Calculated properties

rev-vdW-DF2 predicts that atomic I adsorbed on Si-terminated PtSi(011) (axes b < a < c) precovered with 4.4 PF3 per nm² (1.58 nm² cell) (remark: the layer rearranges into a lower form than its reference; an adsorbed state may be short-lived; the search may have missed a lower arrangement of the layer) has a d(I_ads–Si_surf), shortest of 2.52 Å.
rev-vdW-DF2 predicts that I adsorbed on the Si-terminated (112) surface of tetragonal MoSi₂ with 6.5 preadsorbed Br atoms per nm² (periodic surface cell of 1.24 square nanometres) (remark: the surface itself rearranges; the layer has a lower arrangement that the search missed) has a d(I_ads–Si_surf), shortest of 2.55 Å and a d(I_ads–Mo_surf), shortest of 2.85 Å.
rev-vdW-DF2 gives adsorbed SiI₂ on the Si-terminated (101̄2) surface of NbSi₂ at a preadsorbed Si coverage of 15.6 atoms nm⁻² (periodic surface cell of 1.53 square nanometres) (remark: the surface itself rearranges; the layer rearranges into a lower form than its reference; an adsorbed state may be short-lived; the layer has a lower arrangement that the search missed; the layer is metastable) a d(I_ads–Si_surf), shortest of 2.90 Å, a shortest bond between an Si atom of the adsorbate and an Si atom of the surface of 2.40 Å and a longest I-Si bond length in the adsorbate of 2.64 Å.